Computed values

When a nanosheet of rhombohedral Sb2SSe2 [No. 160] (3 layers) is calculated with TASK, the m_h* (harmonic average over directions) is 0.967 m_e.
We ran DFT-r2SCAN on monoclinic LiKCsSb [No. 11] and found that its m_h* (harmonic average over directions) is 3.571 m_e and its mixing enthalpy with respect to Cmcm K2LiSb and Cmcm Cs2LiSb is -2.907 meV/atom.